Computed values

formula  space group  system  method  remark  result
cubic Mo  Im-3m  Ti_Mo-N_i pair, 108-atom host supercell  RPBE on rescaled r2SCAN geometries  not checked against measurements; the interaction reaches far, so further shells and periodic images may matter  binding energy (of the most stable configuration found, positive if they attract) 0.511 eV
shandite-type Rh3In2S2  -  r²SCAN geometry  LAK + Boltzmann transport with a constant mean free path  the same calculation in r2SCAN missed its lab check  ordinary weak-field Hall coefficient at 295 K (negative if electron-like) (field along a) 4.47 ×10⁻¹⁰ m³/C; ordinary weak-field Hall coefficient at 295 K (negative if electron-like) (field along c) 6.98 ×10⁻¹⁰ m³/C; ordinary weak-field Hall coefficient at 295 K (negative if electron-like) (averaged over directions) 5.30 ×10⁻¹⁰ m³/C
neutral Co atom interacting with a neutral Br atom in vacuum  -  energies in the center-of-mass system, classical scattering by the repulsive branch of the lowest state identified  scalar-relativistic CCSD(T)  not checked against measurements  momentum-transfer cross section (at 100 eV) 3.68 Å²; momentum-transfer cross section (at 300 eV) 2.33 Å²; momentum-transfer cross section (at 1000 eV) 1.28 Å²
the gas-phase dissociative electron attachment e⁻ + YBr3 → YBr2 + Br⁻  -  -  B2GP-PLYP-D3(BJ)//ωB97X-D3(BJ)  not checked against measurements  thermochemical threshold energy at 0 K 1.36 eV